{"formula": "AlIn₂O₆Sc", "sg": "R3", "case": "Pb-on-Sc substitution, 1 in every 4 substituted", "xc": "DFT (PBE)", "maximum atom-resolved spin moment [Bohr magnetons]": 0.221}
{"formula": "Cd₂STe", "sg": "R3m", "xc": "DFT (PBEsol)", "lattice parameter a [angstrom]": 4.353, "length of lattice vector c [angstrom]": 42.80}
{"formula": "1T-tin(IV) selenide", "case": "2D slab, 4L", "xc": "DFT-LDA", "electron affinity (EA) [eV]": 5.56, "experiment": "SnSe2 (P-3m1): electron affinity 5.18 eV (n-type)"}
{"formula": "orthorhombic indium monosulfide", "case": "neutral In vacancy defect, 32 atoms/cell", "xc": "DFT (PBEsol)", "avg. 1NN radial relaxation around the defect (+ outward, − inward) [angstrom]": 0.209, "displacement d_max of the most displaced host atom [angstrom]": 0.479}
{"formula": "GeSe₄Sn", "sg": "P2/m", "case": "2D slab, 1L", "xc": "r²SCAN+D3(BJ)", "E_f [eV per atom]": -0.21}
{"formula": "tungsten phosphide (WP)", "sg": "I4₁md", "case": "(110)-oriented surface, 6.8-Å-thick slab", "xc": "DFT (PBE)", "surface energy σ [J/m2]": 1.89}
{"formula": "Cr₂In", "sg": "I4/mmm", "case": "(110)-oriented surface, 6.4-Å-thick slab", "xc": "DFT (PBEsol)", "surface energy σ [J/m2]": 1.75}
{"formula": "Ag₂AlCu₂", "sg": "R3m", "xc": "revPBE", "remark": "doubtful: it includes the strain energy of another functional's geometry", "E_f [eV per atom]": 0.06}